Simulation summary

[HSE] Sr2CaWO6 (space group P21/c), (10-1) surface, ending in O over O, from the bulk band edges: VBM depth below vacuum = 6.78 eV
[r²SCAN+rVV10] C12H12Dy2N2O16 (10-1) (space group #2), terminated by H (out of HO), with H (out of DyH), half a layer of O, H, O, half a layer of O, Dy (out of DyH), 2 C, O (out of HO) and H beneath, from the bulk band edges (remark: 4f levels left out): VBM depth below vacuum = 7.16 eV
[HSE] Mg2VN3 (space group Cmc21), interstitial V (remark: further charges may be stable): (3+/4+) thermodynamic transition level above the valence band edge = 0.65 eV, (3+/4+) thermodynamic transition level below the conduction band edge = 2.41 eV, (2+/3+) thermodynamic transition level above the valence band edge = 1.30 eV, (2+/3+) thermodynamic transition level below the conduction band edge = 1.76 eV, (+/2+) thermodynamic transition level above the valence band edge = 1.79 eV, (+/2+) thermodynamic transition level below the conduction band edge = 1.26 eV
[r²SCAN] NpCu4Al8 (space group I4/mmm), (101) surface, ending in Al over Al and Cu2Al2 and, on the other side, ending in NpCu2Al2 over Al: average surface energy = 1.42 J m-2, mean tensile surface stress averaged over in-plane directions = 1.6 N/m
[r²SCAN with HSE06 band edges] defect chalcopyrite zinc gallium selenide (space group #82), praseodymium dopant on a zinc site (PrZn), under the most favorable growth conditions for the defect: ΔHf (EF = E_VBM + Eg/2) = 1.75 eV
[r²SCAN] AgCuHgSiSe4 (space group I-4), (101) surface, ending in half a plane of Hg over Se: average surface energy = 0.30 J m-2, mean tensile surface stress averaged over in-plane directions = -0.1 N/m
[r²SCAN+rVV10 with HSE06 band edges] Ag2CdSiSe3S (space group Cm), F on S's site (remark: further charges may be stable): (−/+) thermodynamic transition level above the valence band edge = 0.92 eV, (−/+) thermodynamic transition level below the conduction band edge = 0.59 eV
[r²SCAN+rVV10] monoclinic SiAs (space group C2/m): formation energy from the elements = -0.11 eV atom⁻¹